{"formula": "lone aluminum adatom at a B step on Al(111) whose edge has silicon in every second site", "xc": "RPBE", "remark": "the added element's arrangement is assumed", "energy at the step's foot relative to the terrace [eV]": -0.554}
{"formula": "a single Cu adatom at a B step (with a triangular microfacet), with Ni in every second site of its edge, of Cu(111)", "xc": "DFT-PBEsol", "remark": "the added element's arrangement is assumed", "energy at the step's foot relative to the terrace [eV]": -0.781}
{"formula": "one adsorbed Rh atom at an A-type step (square, {100}-like step face) on Rh(111)", "xc": "RPBE", "energy at the step's foot relative to the terrace [eV]": -1.030}
{"formula": "single Ag adatom at a B-type step on Ag(111)", "xc": "RPBE", "energy at the step's foot relative to the terrace [eV]": -0.320}